DFT results

amorphous Al2O3 surface with an F coverage of 7.2 nm⁻², top Al atom (originally bonded to 2 O and 2 F) carrying 1 NMe2 (the surface has 1 F fewer), 1.11 nm^2 surface supercell by r2SCAN+rVV10 (remark: one patch of a glass that a learned potential made; the surface is metastable, as it has a lower form) -> Bader charge of the Al atom 2.56 e, total Bader charge of the ligands -0.79 e, outward displacement of the Al atom 0.03 Å, length of the Al atom's shortest bond to the surface 1.78 Å, number of the Al atom's remaining bonds to the surface 3